{"compound": "transition state for diffusion of H into the Si-terminated MnP-type RhSi(011) surface", "system": "axes b < a < c, 1.3 H atoms/nm², between its most stable site up to 2.15 Å deep and that 2.15 to 4.3 Å deep", "method": "rev-vdW-DF2", "H vibrational frequency (lower of two transverse modes, frozen lattice) [1/cm]": 1044, "higher of the two H vibrational frequencies perpendicular to the path (host atoms fixed) [1/cm]": 1902}
{"compound": "transition state for H penetration into the Cu(111) surface", "system": "H areal density 2.0 nm⁻², path endpoints: lowest-energy sites on the surface and up to 2.15 Å below it", "method": "rev-vdW-DF2", "H vibrational frequency (lower of two transverse modes, frozen lattice) [1/cm]": 1279, "higher of the two H vibrational frequencies perpendicular to the path (host atoms fixed) [1/cm]": 1284}
{"compound": "excess hydrogen atom in a-Ti35Al15N50", "system": "in one cell, at the highest saddle of the easiest endless path, with nearby atoms Ti 1.69, Al 1.88, N 2.06 Å away", "method": "r2SCAN", "remark": "a learned potential made the glass; no mode is imaginary here, as the unstable one also moves the host", "ω_min of the three H vibrational modes in the frozen-host approximation [1/cm]": 458, "rigid-host ν_vib(H) for the middle of the three modes [1/cm]": 1268, "hydrogen vibrational wavenumber in the fixed host (highest of three modes) [1/cm]": 1755}
{"compound": "interstitial hydrogen impurity just beneath the (110) face of niobium", "system": "H in its lowest-energy position at depths up to 2.15 Å, 1.6 atoms nm⁻²", "method": "rev-vdW-DF2", "H vib. freq. (fixed host, min. of 3 modes) [1/cm]": 1025, "middle of three vibrational eigenfrequencies with only the H atom free to move [1/cm]": 1367, "ν_max(H) (highest of 3 modes, fixed host) [1/cm]": 1543}
{"compound": "transition state for diffusion of H into the Si-terminated C54-TiSi2(111) surface", "system": "axes a < b < c, the most weakly bound atom of an adsorbed layer of 10.3 H atoms/nm² (7 per cell), with the others left on the surface, between its most stable site up to 2.15 Å deep and that 2.15 to 4.3 Å deep", "method": "rev-vdW-DF2", "remark": "the clean surface is partly reconstructed; the layer reconstructs the surface, and other reconstructions may be lower", "H vibrational frequency (lower of two transverse modes, frozen lattice) [1/cm]": 1145, "higher of the two H vibrational frequencies perpendicular to the path (host atoms fixed) [1/cm]": 1772}
{"compound": "excess hydrogen atom in a-TaN", "system": "single supercell, lowest-energy position, d(Ta) = 1.88, 2.06, 2.22 Å", "method": "r2SCAN", "remark": "a learned potential made the glass", "ω_min of the three H vibrational modes in the frozen-host approximation [1/cm]": 606, "rigid-host ν_vib(H) for the middle of the three modes [1/cm]": 1172, "hydrogen vibrational wavenumber in the fixed host (highest of three modes) [1/cm]": 1563}
{"compound": "atomic H on the Si-terminated IrSi(011) surface", "system": "axes b < a < c, the most weakly bound atom of an adsorbed layer of 10.2 H atoms/nm² (8 per cell), with the others left on the surface, most stable site", "method": "rev-vdW-DF2", "H vib. freq. (fixed host, min. of 3 modes) [1/cm]": 577, "middle of three vibrational eigenfrequencies with only the H atom free to move [1/cm]": 685, "ν_max(H) (highest of 3 modes, fixed host) [1/cm]": 2072}
{"compound": "atomic H on the stepped Mo(321) surface", "system": "1.8 H/nm², most stable site", "method": "rev-vdW-DF2", "H vib. freq. (fixed host, min. of 3 modes) [1/cm]": 358, "middle of three vibrational eigenfrequencies with only the H atom free to move [1/cm]": 1166, "ν_max(H) (highest of 3 modes, fixed host) [1/cm]": 1256}
{"compound": "subsurface interstitial H under the Al/Sc-terminated Al3Sc(111) surface", "system": "1.1 H atoms/nm², most stable site 2.15 to 4.3 Å deep", "method": "rev-vdW-DF2", "H vib. freq. (fixed host, min. of 3 modes) [1/cm]": 690, "middle of three vibrational eigenfrequencies with only the H atom free to move [1/cm]": 1064, "ν_max(H) (highest of 3 modes, fixed host) [1/cm]": 1068}
{"compound": "an extra H atom in amorphous MoN", "system": "in one cell, at the most stable site, with nearby atoms N 1.03, N 2.16, Mo 2.34 Å away", "method": "r2SCAN", "remark": "a learned potential made the glass", "ω_min of the three H vibrational modes in the frozen-host approximation [1/cm]": 802, "rigid-host ν_vib(H) for the middle of the three modes [1/cm]": 999, "hydrogen vibrational wavenumber in the fixed host (highest of three modes) [1/cm]": 3180}
{"compound": "H at a subsurface interstitial site of Si-terminated TaSi2(10-12)", "system": "H in its lowest-energy position at depths up to 2.15 Å, 1.0 atoms nm⁻²", "method": "rev-vdW-DF2", "H vib. freq. (fixed host, min. of 3 modes) [1/cm]": 641, "middle of three vibrational eigenfrequencies with only the H atom free to move [1/cm]": 1042, "ν_max(H) (highest of 3 modes, fixed host) [1/cm]": 1293}
{"compound": "subsurface interstitial H under the ferromagnetic Co(0001) surface", "system": "H areal density 2.1 nm⁻², energetically preferred site between 2.15 and 4.3 Å deep", "method": "rev-vdW-DF2", "H vib. freq. (fixed host, min. of 3 modes) [1/cm]": 922, "middle of three vibrational eigenfrequencies with only the H atom free to move [1/cm]": 956, "ν_max(H) (highest of 3 modes, fixed host) [1/cm]": 962}
{"compound": "excess hydrogen atom in a-Ta4N5", "system": "in one cell, at the most stable site, with nearby atoms N 1.03, N 1.99, Ta 2.63 Å away", "method": "r2SCAN", "remark": "a learned potential made the glass", "ω_min of the three H vibrational modes in the frozen-host approximation [1/cm]": 753, "rigid-host ν_vib(H) for the middle of the three modes [1/cm]": 959, "hydrogen vibrational wavenumber in the fixed host (highest of three modes) [1/cm]": 3140}
{"compound": "atomic H on the Ru/Si-terminated CsCl-type RuSi(110) surface", "system": "1.4 H/nm², most stable site", "method": "rev-vdW-DF2", "H vib. freq. (fixed host, min. of 3 modes) [1/cm]": 288, "middle of three vibrational eigenfrequencies with only the H atom free to move [1/cm]": 450, "ν_max(H) (highest of 3 modes, fixed host) [1/cm]": 1862}
{"compound": "transition state for H penetration into the Rh(111) surface", "system": "6 H adatoms per cell (10.6 per nm²), the least tightly bound one between its lowest-energy adsorbed and absorbed (up to 2.15 Å deep) states, the rest staying on the surface", "method": "rev-vdW-DF2", "H vibrational frequency (lower of two transverse modes, frozen lattice) [1/cm]": 1567, "higher of the two H vibrational frequencies perpendicular to the path (host atoms fixed) [1/cm]": 1647}